{"formula": "Cd2SSe", "sg": "P4/mmm", "xc": "r2SCAN+rVV10", "V/N [Å^3/atom]": 21.3}
{"formula": "Hg8S2Se3Te3", "sg": "Pm", "xc": "DFT (LDA)", "calculated bandgap [eV]": 0.00}
{"formula": "In3Pt3BC", "sg": "Amm2", "xc": "DFT (PBE)", "V/N [Å^3/atom]": 21.5}
{"formula": "AlGaP2", "sg": "P-4m2", "xc": "PET-OMAD-S (machine-learned potential)", "E_f [eV/atom]": -0.48}